First-principles data

At the rev-vdW-DF2 level, Al(N(CH3)2)(Me-amd) adsorbed on Al-terminated RuAl(100) (Me-amd: N,N'-dimethylacetamidinate) shows a r(Al–C) within the adsorbate of 2.21 Å and a carbon–carbon bond length in the adsorbate of 1.52 Å.